Simulation summary

CsNa2CuO2 [I4/mmm]
functional: r2SCAN
remark: without LO-TO splitting
highest zone-center phonon: 607 cm⁻¹

Cs3RbAu2P2 [Pm]
functional: PET-MAD-S 1.6 (machine-learned potential)
remark: without LO-TO splitting
highest zone-center phonon: 278 cm⁻¹

Co3Si [Fm-3m]
functional: PET-OMat-S (machine-learned potential)
remark: without LO-TO splitting
highest zone-center phonon: 307 cm⁻¹

ordered ZrS1.5Se0.5 [Pm]
functional: r2SCAN+rVV10
remark: without LO-TO splitting
highest zone-center phonon: 323 cm⁻¹

W4Ag [I4/m]
functional: PET-OMAD-S (machine-learned potential)
remark: without LO-TO splitting
highest zone-center phonon: 195 cm⁻¹

InGa4As2Sb3 [R3m], +0.75% uniaxial strain along [0001]
functional: PET-OMat-S (machine-learned potential)
remark: without LO-TO splitting
highest zone-center phonon: 237 cm⁻¹

CSe2 [Cmce], at a pressure of 3 GPa
functional: PBEsol+D3(BJ)
remark: without LO-TO splitting
highest zone-center phonon: 1224 cm⁻¹

ZnSnO3 [Amm2]
functional: PBEsol
remark: without LO-TO splitting
highest zone-center phonon: 722 cm⁻¹